{"compound": "NaCaCoH6", "space_group": "F-43m", "method": "r2SCAN", "cell volume per atom [Å³ per atom]": 9}
{"compound": "TlF", "system": "(010) film, about 9 Å thick, with K for the outermost Tl", "method": "HSE06", "calculated minimum direct band gap [eV]": 4.623}